Task: estimate the r2SCAN+U result for Br1 Ce2 Cl5 (Pm).
Answer: average net Bader charge per Ce atom 2.11 e, average net Bader charge per Br atom -0.65 e and average net Bader charge per Cl atom -0.71 e

Q: What does DFT (r2SCAN) give for Al3 Fe2 La1 (Cmcm)?
A: The average net Bader charge per La atom is 1.33 e, the average net Bader charge per Fe atom is -1.49 e and the average net Bader charge per Al atom is 0.55 e.